DFT results

| compound | space group | method | remark | magnetic moment [Bohr magnetons per atom] |
|---|---|---|---|---|
| KBa$_7$Cu$_4$(AsO$_4$)$_7$(SO$_4$) | #6 | hybrid DFT (HSE06) | the magnetic order is undecided | 0.00 |